At the transition-state theory on rev-vdW-DF2//r2SCAN+rVV10 (no better than guessing on published processes) level, the initial uptake of HfCl4 after the inhibitor thiophene (100 Pa; a layer with a one-molecule gap in each cell wherever it stays) on pair of bare Ru(0001) and, as its reference, amorphous HfO2 with 6.7 OH/nm² (precursor supplied at 10 Pa) (remark: this method missed its lab check on sticking probabilities; first steps on ideal surfaces, not a film's selectivity; one patch of a glass that a learned potential made; this approach missed its lab check on selectivity; uptake on HfO2 may be too high; uptake on Ru(0001) may be too high) shows a log10 of the ratio of the uptake rate on Ru(0001) to that on HfO2 at 150 °C of 0.0, a log10 of the ratio of the uptake rate on Ru(0001) to that on HfO2 at 250 °C of 0.0 and a log10 of the ratio of the uptake rate on Ru(0001) to that on HfO2 at 350 °C of -0.9.